Computed values

Within LDA, wurtzite AlN:C,O (2.08% C and 2.08% O on an anion-site basis) (fully relaxed Al48CN46O supercell) is found to have a c-axis longitudinal acoustic velocity with piezoelectric stiffening of 10.55 km s⁻¹.
Within r2SCAN+rVV10, an inhibitor layer of benzotriazole (bound by benzotriazole → C6H5N3*) on bare Ru(0001) surface (supercell area of 1.57 nm²) (remark: this method missed its lab check on layers' densities and losses) is found to have a reaction energy per additional molecule on increasing the coverage from 0 to 0.6 nm⁻² of -4.78 eV, a reaction energy per additional molecule on increasing the coverage from 0.6 to 1.3 nm⁻² of -4.36 eV, a reaction energy per additional molecule on increasing the coverage from 1.3 to 1.9 nm⁻² of -3.46 eV and a reaction energy per additional molecule on increasing the coverage from 1.9 to 2.5 nm⁻² of -2.37 eV.
R3m-phase InGaZnO4 doped on the Ga site at Sb/(Sb + Ga) = 25 at.% (3.1×10²¹ Sb atoms/cm³) (layered Ga/Zn ordering, periodically repeated neutral impurities, r2SCAN lattice of the pure host crystal, spin-orbit coupling not included) was studied in HSE06 on r2SCAN geometries (remark: not checked against measurements), where its theoretical mean energy of the in-gap impurity band above the valence band maximum equals 2.06 eV, its theoretical offset from the valence band maximum to the bottom of the in-gap dopant band equals 1.09 eV, its theoretical upper limit of the impurity-induced band of gap states above the valence band maximum (VBM) equals 2.35 eV, its proportion of in-gap impurity band states occupied by electrons equals 100 %, its Sb contribution to the impurity band in the band gap equals 33 % and its in-gap IB weight on the NN atoms of Sb equals 53 %.
Within ωB97M-V/SMD//B3LYP-D4, the cleavage of the Si-N bond in Si(OH)3-NHSi(OH)3 (a Si3N4 model cluster) by aqueous F⁻ (associative attack at 1 molar etchant, with 3 more water molecules included explicitly) (remark: this method missed its lab check; ωB97M-V's Si-N barriers are far below those from measured etch rates) is found to have a Gibbs free energy barrier at 25 °C (largest rise from the reactants or any preceding minimum) of 52.1 kJ/mol, a log10 k (Eyring, per bond, k in s⁻¹, 25 °C, 1 M etchant) of 3.7 and an Eyring log(k_2/M⁻¹ s⁻¹) per bond at 25 °C and infinite dilution of 3.7.
Within HISS, the H_i–Mg_Si complex in low quartz (silica) (net spin moment: 1 μB for charge 0, 0 μB for charge -1) (remark: one vibration describes it poorly; the carrier changes its orbital on the way; such barriers missed their lab check, and real ones can be far lower) is found to have a Marcus barrier for hole capture in charge state -1 of 0.12 eV.
Within PBE0-D3(BJ)//ωB97X-D3(BJ), the gas-phase dissociation Ru(allyl)Cl(CO)3 → Ru(allyl)Cl(CO)2 + CO (remark: not checked against measurements) is found to have a ΔE_diss(0 K) of 1.62 eV.
A surface Al atom (bonded to 6 Ru and 2 Al, and to W of the adsorbate; 0.3 Å below the adsorbate-free surface's top heavy atom) beside intact adsorbed WCl5 on clean (110) surface of RuAl (surface concentration Γ = 1.00 nm⁻²) was studied in r2SCAN ΔSCF on r2SCAN+rVV10 geometries (remark: its lab check passed, but had no case like this; at best metastable, as a reacted form is lower; may include a change of magnetic state), where its aluminum 2p3/2 core-electron binding energy shift (ΔCEBE) from the same level in the substrate equals -0.23 eV and its Al 2p3/2 core-level shift from the substrate line (final-state part only) equals -0.11 eV.
Within ωB97M-V/SMD//B3LYP-D4 with no outer waters, the aqueous C6H6N3⁺ ion (singlet, protonated at ring N ×2; ligand, in any protonation state: benzotriazole) is found to have a HOMO energy of -9.741 eV, a LUMO energy (may be a diffuse state) of -0.346 eV, a gas-to-solution transfer energy (continuum solvent model) of -253.1 kJ/mol and a dipole moment about the center of mass of 2.50 D.
the ionizing electron–AlH2(NCO) collision producing AlH2 + NCO⁺ + 2e in the gas phase was studied in B2GP-PLYP-D3(BJ)//ωB97X-D3(BJ) (remark: not checked against measurements), where its thermochemical threshold E_th(0 K) equals 17.15 eV.
An O atom (bonded to 3 Si at 1.77 to 1.91 Å; 1.8 Å from the defect's centre; 3.1 Å into the amorphous SiO2 from the interface) at a Si dangling bond (backed by three O) (charge +1; 3.2 Å into the amorphous SiO2 from the interface) in a stack of Si(110)–SiO2 interface model 2 was studied in r2SCAN ΔSCF on HSE06 geometries (remark: atoms' shifts narrowly missed their lab check; one small model of the interface), where its O 1s CLS vs. the same atom with the defect absent equals 2.30 eV.
Within harmonic transition-state theory on optB88-vdW//rev-vdW-DF2, SiI(a) → I(a) + Si(a) on the TaSi2(10-12) surface terminated by Si (remark: the same calculation in rev-vdW-DF2 missed its lab check on barriers; the surface itself rearranges; the saddle is mainly another motion than the bond's breaking) is found to have a log10 of the backward rate constant in site⁻¹ s⁻¹ at 300 °C and unit coverages of 5.3.
Within optB88-vdW//rev-vdW-DF2, the decomposition of surface-bound MoO(OH)Br2 to surface-bound MoO2Br2 and hydrogen adatom on Mo(110) (remark: this method puts whole depositions too far uphill) is found to have a reaction energy with each species adsorbed separately of -1.03 eV.